vdW-DF2 gives the (101) facet of Ba₄CaZn (P4/mmm) (8.0 Å slab) a WF of 2.8 eV.